DFT results

hydroxylated α-Al$_2$O$_3$ (0001) facet with bridge-bonded OH at a surface concentration of 15.3/nm², C atom (in a molecule with no bond to the surface; bonded to O and Co; one of 6 alike) of intact adsorbed dicobalt hexacarbonyl tert-butylacetylene, θ = 0.73 nm⁻² by HSE06 ΔSCF on r2SCAN+rVV10 geometries (remark: its lab check passed, but had no case like this; less sure, as electrons probably drifted into a level that the hole pulls down) -> BE(C 1s) relative to E$_{vac}$ of the surface prior to adsorption (single-line experimental calibration) 292.69 eV
Ge(111) with a monolayer of H (one on each outermost Ge atom), etch step (*Ge)3GeH + F(g) → (*Ge)3Ge• + HF(g) (F• taking H), cell area 1.25 nm² by rev-vdW-DF2//r2SCAN+rVV10 (remark: r2SCAN+rVV10 missed its lab check on barriers; a lower path may exist; a state is metallic, and so sensitive to the k-mesh; no saddle was found; semilocal DFT tends to lower or remove radicals' barriers) -> effective barrier (largest energy rise from an earlier to a later state along the pathway, including desorption) 0.32 eV
hydroxylated monoclinic HfO$_2$(001) surface (7.6 bridging OH/nm²), C atom (bonded to H, 2 C and Hf, and to Hf of the surface) of intact adsorbed HfCp(NMe2)3, θ = 0.95 nm⁻² by r2SCAN ΔSCF on r2SCAN+rVV10 geometries (remark: not checked against measurements; partly dissociated, with a bond stretched by over 18%; at best metastable, as a reacted form is lower) -> C 1s chemical shift ΔE$_b$ against C with H, 2 C and Hf neighbours in HfCp(NMe2)3 vapour -1.24 eV, initial-state part of the C 1s shift (relative to C bonded to H, 2 C and Hf in gaseous HfCp(NMe2)3) -0.04 eV, screening (final-state) part of the C 1s binding-energy shift vs. C bonded to H, 2 C and Hf in gas-phase cyclopentadienyltris(dimethylamido)hafnium -1.20 eV
hexagonal La$_2$O$_3$, Cu replacing La (Cu$_\text{La}$), total magnetic moment 0 μB for q = 0 and 1 μB for q = -1 by HISS (remark: it has rearranged away from the named sites; the host also self-traps holes; such barriers missed their lab check, and real ones can be far lower) -> hole capture barrier E$_b$ (classical, CCD, initial charge state q = -1) 0.04 eV, non-radiative hole-capture barrier by Marcus theory, starting from charge state -1 0.03 eV
TaN in P-62m, interstitial Pd by DFT-r2SCAN (remark: not checked against measurements; may not be converged with the cell's size; it pushes an atom of N off its site) -> solution energy of Pd relative to bulk Pd 7.85 eV
F at an O vacancy near the interface of SiO$_2$ with the polar faces of 4H-SiC, depth 5.0 Å in a-SiO$_2$ from interface 1, on Si-face 4H-SiC (0001) by DFT-HSE06 (remark: one site in one model; this method missed its lab check) -> Fermi level above the 4H-SiC VBM at which charge states +1 and 0 have equal formation energy 2.36 eV, Fermi level above the 4H-SiC VBM at which charge states 0 and -1 have equal formation energy 3.11 eV
4H-SiC in P6$_3$mc, Zn interstitial (Zn$_\text{i}$), 4H phase, neutral defects at a density of 1×10^20 cm^-3, orientationally averaged by PBEsol (partly with r2SCAN force constants) + T-matrix and Boltzmann transport (remark: the same calculation in r2SCAN missed its lab check; from a small supercell, whose images affect the defect strongly) -> lattice thermal conductivity κ$_L$ at 200 K 222 W m-1 K-1, lattice thermal conductivity κ$_L$ at 400 K 113 W m-1 K-1, lattice thermal conductivity κ$_L$ at 600 K 80.8 W m-1 K-1
adsorbate-free Ta(110), P atom (bonded to 4 Ta of the surface) of reacted PH3 (split into P (on Ta) and 3 × H (on Ta)), θ = 0.81 nm⁻² by PBEsol ΔSCF on r2SCAN+rVV10 geometries (remark: not checked against measurements; other products may be lower) -> XPS chemical shift of P 2p3/2 vs. P bonded to 3 H in PH$_3$(g) (adsorbate-free surface work function added) -4.33 eV
amorphous In-Ga-Zn-O (In:Ga:Zn = 3:1:2), O atom (bonded to 3 In and 1 Zn; 2.70 Å from the defect) at an O vacancy with one H 2.3 Å away (charge -1; as H on metal; the missing O was bonded to 3 In and 1 Ga; the metals nearest to the vacant site are Ga at 1.8 Å, In at 2.1 Å, In at 2.3 Å, In at 2.7 Å and Zn at 3.0 Å) by LAK on r2SCAN geometries (remark: such values missed their lab check; a learned potential made the glass; the structure isn't a minimum in HSE06; it may ionize in a larger cell; metals trap two of the electrons, and in HSE06 such forms are almost never as stable as charge +1) -> C_Q(¹⁷O) 1.62 MHz
SrRuO$_3$/t-PbTiO$_3$ (P4mm)/SrRuO$_3$ (001) junction with RuO$_2$-terminated electrodes at zero bias (short circuit), PbO-terminated film of 17 cation planes between cubic perovskite SrRuO$_3$ electrodes strained to fit it, abrupt single-domain, a full La layer substituting the film's top terminal cations, P pointing toward the bottom electrode by LDA on r2SCAN+rVV10 geometries (remark: the same calculation in HSE06 missed its lab check; sensitive to spin; carriers spilled into the film in r2SCAN+rVV10, so barriers and fields reflect a pinned band edge, not the interface) -> electron barrier height for polarization directed away from the interface 0.45 eV, n-type Schottky barrier with polarisation pointing towards the interface -0.15 eV, hole Schottky barrier height with polarization pointing away from the interface 1.16 eV, Φ$_p$ (P pointing toward the interface) 1.76 eV
Ga vacancy near the GaN(0001)/Al$_2$SiO$_5$ interface, 0.8 Å deep in GaN from interface 1, the Ga-polar (0001) face of GaN in contact with Al$_2$SiO$_5$, coordinated by 3 N and 1 O by HISS (remark: one site in one model; a metastable level in HSE06; the defect moves or rebonds away from this site; includes a wider rearrangement of the stack; not converged with the cell's size; a broken-symmetry spin state; the same calculation in HSE06 missed its lab check) -> E$_t$ − E$_v$ (+3/0), GaN 1.57 eV
wurtzite AlN, vacant Al site paired with C replacing N (Va$_\text{Al}$–C$_\text{N}$), overall spin moment 0 μB when the defect charge is 0, 1 μB when it is -1, metastable arrangement when it is -1 by HISS (remark: it has rearranged away from the named sites; one charge is never the lowest (negative U); the same atoms are lower as another defect; such barriers missed their lab check, and real ones can be far lower) -> classical electron trapping barrier from configuration-coordinate potential energy curves, defect charge 0 before capture 0.36 eV, electron capture barrier from Marcus theory (initial charge state 0) 0.27 eV
(2×1)-reconstructed Si(100) surface with one Si–OH and one Si–H per dimer, all Si–OH on the same side of the row, intact adsorbed HfCp(NMe2)3, θ = 0.85 nm⁻² by r2SCAN on r2SCAN+rVV10 geometries (remark: the surface is metastable, as it has a lower form) -> vacuum-level shift upon adsorption (vs. the adsorbate-free surface) -0.77 eV
Au in Fm$\bar{3}$m, unsupported (111) film with a thickness of 1.19 nm, made, 5-atomic-layer slab, ordered F adsorption on the top side at a coverage of 6.8 × 10¹⁴ atoms/cm², conduction along [1$\bar{2}$1] at 300 K by DFT-r2SCAN (remark: not checked against measurements) -> ballistic-limit G/W (chemical potential shift Δμ = -0.2 eV) 10.7 G₀/nm, ballistic-limit G/W (chemical potential shift Δμ = -0.1 eV) 11.0 G₀/nm, ballistic-limit G/W (chemical potential shift Δμ = +0.1 eV) 11.6 G₀/nm, ballistic-limit G/W (chemical potential shift Δμ = +0.2 eV) 11.4 G₀/nm
gas-phase dissociative electron attachment e⁻ + ScEt2(OH) → ScEt2⁻ + OH by ωB97M-V//ωB97X-D3(BJ) (remark: not checked against measurements) -> thermochemical reaction threshold ΔE(0 K) 4.93 eV
Ru in P6$_3$/mmc, unsupported (11$\bar{2}$0) film with a thickness of 0.68 nm, made, slab of 5 atomic layers, ordered H adlayer (5 atoms/nm²) on the top surface by RPBE on rescaled r2SCAN geometries (remark: functionals differ widely on its moments) -> density of states at the Fermi energy per conductor atom 1.32 states/(eV atom)